| crystal | space group | system | functional | transition level ε(+/0) measured from the VBM [eV] | transition level ε(+/0) measured down from the CBM [eV] | transition level ε(0/−) measured from the VBM [eV] | transition level ε(0/−) measured down from the CBM [eV] | transition level ε(−/2−) measured from the VBM [eV] | transition level ε(−/2−) measured down from the CBM [eV] |
|---|---|---|---|---|---|---|---|---|---|
| MoN2 | P6_3/mmc | point defect V_{N} | r²SCAN with HSE06 band edges | 0.36 | 1.22 | 0.66 | 0.92 | 1.46 | 0.12 |